| Crystal | Case | Theory | Remark | Result |
|---|---|---|---|---|
| non-crystalline In-Zn oxide of metal composition In:Zn = 1:3 | Zn atom (bonded to 4 O at 1.91 to 2.05 Å), pristine, quenched model 1 | DFT-r2SCAN | such values missed their lab check; a learned potential made the glass | ⁶⁷Zn NMR quadrupolar coupling parameter C_Q 21.6 MHz; asymmetry η_Q of the quadrupole coupling tensor 0.72 |
| InGaZnO4 in the amorphous phase | Zn atom (bonded to 4 O; to 5 O without the defect; 2.49 Å from the defect) at an O vacancy holding one H (charge +1; as H on metal; the missing O was bonded to 2 In and 2 Zn; nearest metals Zn at 1.9 Å, In at 2.0 Å, In at 2.4 Å, Zn at 2.5 Å and Zn at 3.8 Å) | HSE06 on r²SCAN geometries | such values missed their lab check; a learned potential made the glass | ⁶⁷Zn NMR quadrupolar coupling parameter C_Q -33.8 MHz |
| amorphous InGaZnO_x (In/Ga/Zn molar ratio 3/1/2) | Zn atom (bonded to 4 O; 3.79 Å from the defect) at an O vacancy holding one H (charge +1; as H on metal; the missing O was bonded to 2 In and 1 Ga; nearest metals In at 2.0 Å, In at 2.4 Å, Ga at 2.4 Å, Ga at 3.2 Å and Zn at 3.5 Å) | DFT-r2SCAN | such values missed their lab check; a learned potential made the glass | ⁶⁷Zn NMR quadrupolar coupling parameter C_Q 24.9 MHz; asymmetry η_Q of the quadrupole coupling tensor 0.34 |
| amorphous InGaZnO_x (In/Ga/Zn molar ratio 4/2/3) | Zn atom (bonded to 4 O at 1.92 to 1.99 Å), pristine, quenched model 4 | LAK on r²SCAN geometries | such values missed their lab check; a learned potential made the glass | ⁶⁷Zn NMR quadrupolar coupling parameter C_Q 29.0 MHz |
| non-crystalline In-Zn oxide of metal composition In:Zn = 1:5 | Zn atom (bonded to 4 O; to 5 O without the defect; 2.58 Å from the defect) at interstitial H (charge -1; as a hydroxyl; nearest metals Zn at 2.3 Å, Zn at 2.3 Å, Zn at 2.6 Å, Zn at 2.7 Å and Zn at 2.9 Å) | HSE06 on r²SCAN geometries | such values missed their lab check; a learned potential made the glass; it may ionize in a larger cell; metals trap two of the electrons, and in HSE06 such forms are almost never as stable as charge +1 | ⁶⁷Zn NMR quadrupolar coupling parameter C_Q 12.0 MHz |
| amorphous In-Ga-Zn oxide (In:Ga:Zn = 5:1:3) | Zn atom (bonded to 4 O; to 5 O without the defect; 2.54 Å from the defect) at an O vacancy holding two H (charge 0; as two H on metals; the missing O was bonded to 3 In and 1 Zn; nearest metals In at 2.0 Å, In at 2.5 Å, Zn at 2.5 Å, In at 2.7 Å and In at 2.8 Å) | DFT-r2SCAN | such values missed their lab check; a learned potential made the glass; includes a lasting rearrangement of the glass | ⁶⁷Zn NMR quadrupolar coupling parameter C_Q 42.1 MHz; asymmetry η_Q of the quadrupole coupling tensor 0.24 |
| amorphous InGaZnO_x (In/Ga/Zn molar ratio 1/3/6) | Zn atom (with a share of the trapped electrons; neighbours O at 1.92, 2.17 and 2.19 Å; nearest metal Ga at 2.45 Å; 1.56 Å from the defect) at an O vacancy (charge 0; the missing O was bonded to 1 Ga and 2 Zn; nearest metals Zn at 1.6 Å, Ga at 1.6 Å, Zn at 2.2 Å, Zn at 2.6 Å and Ga at 3.3 Å) | DFT-r2SCAN | such values missed their lab check; a learned potential made the glass | ⁶⁷Zn NMR quadrupolar coupling parameter C_Q -27.5 MHz; asymmetry η_Q of the quadrupole coupling tensor 0.84 |
| amorphous InGaZnO_x (In/Ga/Zn molar ratio 1/1/2) | Zn atom (bonded to 4 O; 3.21 Å from the defect) at an O vacancy holding two H (charge +2; as one H on metal and a hydroxyl; the missing O was bonded to 3 In and 1 Zn; nearest metals Zn at 1.9 Å, In at 2.0 Å, In at 2.3 Å, In at 2.9 Å and Zn at 3.7 Å) | DFT-r2SCAN | such values missed their lab check; a learned potential made the glass; the sign means little, as η is near 1 | ⁶⁷Zn NMR quadrupolar coupling parameter C_Q 11.1 MHz; asymmetry η_Q of the quadrupole coupling tensor 0.97 |